the RPA on the rivals' mixture (on r²SCAN's orbitals) predicts that Hf3Ni4Ge4 [Immm] has a ΔE_RPA relative to the competing phase mixture of 7 meV/atom.

r²SCAN predicts that a (111)-oriented surface of PdAu [I41/amd, #141] has a work function φ of 5.14 eV.